First-principles data

Formula	Space group	System	Method	Result
SrIrZn2	R3m, no. 160	-3% biaxial strain parallel to (0001)	HSE06	density of states within about 0.2 eV of the Fermi level 0.293 states/eV per atom; mean Fermi velocity 5.538 10⁵ m/s; energy relative to the unstrained cell 28.32 meV/atom; mean in-plane stress, positive in tension -6.797 GPa
Sc2AgAl	Cmcm, no. 63	in the Sc2AgZn lattice	HISS	density of states within about 0.2 eV of the Fermi level 0.477 states/eV per atom
MoTaS2Se2	P-6m2	-	HSE06+D3(BJ)	density of states within about 0.2 eV of the Fermi level 0.347 states/eV per atom
BaHfBi2	R-3m, no. 166	-	MS-PBEl	density of states within about 0.2 eV of the Fermi level 0.242 states/eV per atom; mean Fermi velocity 5.865 10⁵ m/s
TiMoPd	P4/nmm, no. 129	in the VMoPd lattice	HSE06	density of states within about 0.2 eV of the Fermi level 0.425 states/eV per atom
CrGa	Cmcm, no. 63	-	PBEsol	density of states within about 0.2 eV of the Fermi level 0.947 states/eV per atom; mean Fermi velocity 2.239 10⁵ m/s; spin polarisation near the Fermi level 41.47 %; largest spin moment on one atom 0.779 μB
TaAuAl	I4mm, no. 107	-	LDA	density of states within about 0.2 eV of the Fermi level 0.545 states/eV per atom; mean Fermi velocity 4.015 10⁵ m/s
Ta5Ni	C2/m, no. 12	-	BEEF-vdW	density of states within about 0.2 eV of the Fermi level 0.908 states/eV per atom
CsWBr6	R-3m	+4.5% biaxial strain in the (0001) plane	PBEsol	density of states within about 0.2 eV of the Fermi level 1.343 states/eV per atom; energy relative to the unstrained cell 6.859 meV/atom; mean in-plane stress, positive in tension 0.542 GPa
IrSnSe4	C2/m, no. 12	-1.6% biaxial strain parallel to (100)	optB86b-vdW	density of states within about 0.2 eV of the Fermi level 0.663 states/eV per atom
GaAl3N3As	Pm	-	r2SCAN	density of states within about 0.2 eV of the Fermi level 0.087 states/eV per atom
NbWS4	C2/m, no. 12	-	HSE06	density of states within about 0.2 eV of the Fermi level 0.417 states/eV per atom